{"formula": "trigonal Ca1 Sn2", "sg": "P-3m1", "xc": "PET-MAD-S 1.6 (machine-learned potential)", "min. optical phonon freq. at Γ (imag. as negative) [cm^-1]": 129.6}
{"formula": "orthorhombic Al2 Nb1", "sg": "Cmmm", "xc": "DFT-HSE06", "min. optical phonon freq. at Γ (imag. as negative) [cm^-1]": 182.8}